| Crystal | Symmetry | Case | Functional | Remark | Result |
|---|---|---|---|---|---|
| CaCuSn | P4/nmm | - | DFT (LDA) | - | density of states within about 0.4 eV of the Fermi energy 0.486 states/eV per atom |
| Cd₂CuGaS₄ | Cm | - | DFT (r2SCAN) | - | atomic volume 21.9 Å³/atom |
| Al₅Ru₆W | Cmmm | - | MACE-MPA-0 (machine-learned potential) | - | softest optical mode frequency at q = 0 (negative if unstable) 101.2 cm-1 |
| Ac₄AsCd₄O₄P₃ | I4mm | - | SevenNet-0 (machine-learned potential) | - | transverse sound velocity v_t of the polycrystalline aggregate 1.989 km s⁻¹; Debye temperature (elastic) 237.9 K |
| Ti3TaRu2 | P4/mmm | (110) surface, 4.3 Å film | DFT (r2SCAN) | - | work function φ 4.19 eV |
| YbFe4Ge2 | P42/mnm | (100) surface, 3.5 Å film | HSE03 | doubtful | work function φ 4.39 eV |
| 6R-S₂Ta | - | Si replacing S (site 3 of 4), 1 of 16 replaced | vdW-DF-C09 | - | density of states within about 0.4 eV of the Fermi energy 0.554 states/eV per atom |
| Al₃Co₂Zn | P4/mmm | (110) face, 6.1 Å thick film | r2SCAN+rVV10 | - | calculated VBM–CBM gap 0.00 eV |
| SrCdSbBr | R-3m | As substituting for Sb, 1 in 8 | DFT (LDA) | doubtful | calculated maximum gap around the Fermi energy 0.266 eV |
| MoTe₂ | - | Al replacing Mo in a sheet, 25% Al substitution | DFT (LDA) | - | total magnetization of the cell 1 μB; maximum spin magnetic moment on a single atom 0.255 μB |
| cubic Cr₂CuO₄ | - | neutral H interstitial, 28 atoms per supercell | HSEsol | doubtful | total magnetization of the cell 21 μB; maximum spin magnetic moment on a single atom 2.867 μB |
| CrMoNb₆ | I4/mmm | (100) face, 4.5 Å thick film | DFT (r2SCAN) | doubtful: the cells may be in different spin or electronic states, so their differences needn't come from the stated change | density of states within about 0.2 eV of the Fermi energy 1.366 states/eV per atom |
| TiV2Cr | P4/mmm | (110) surface, 4.1 Å film | r2SCAN+rVV10 | - | calculated VBM–CBM gap 0.00 eV |
| Pd3Te2 | Cmcm | (110) surface, 14.8 Å film | DFT (LDA) | - | calculated VBM–CBM gap 0.00 eV |
| Hg₃Se₄Zn | I4̄2m | (100) face, 6.0 Å thick film | DFT (r2SCAN) | - | ionization energy 6.12 eV |
| CuGaO₄Pd | Imma | - | hybrid DFT (HSE06) | - | calculated maximum gap around the Fermi energy 0.769 eV; calculated HOMO-LUMO gap 0.769 eV |